Simulation summary

monoclinic Sr$_{2}$Cu(AsO$_{4}$)$_{2}$(20$\bar{1}$) in C2/m, Sr-terminated, with O beneath / r²SCAN / occupied surface-state level above the bulk VBM: 0.17 eV / mean of the two principal surface stresses (tension positive): -1.0 N/m
baddeleyite-type tantalum oxynitride, point defect O$_{N}$ / HSE / transition level ε(+1/0) measured from the VBM: 3.13 eV / donor ionization energy (+1/0): 0.02 eV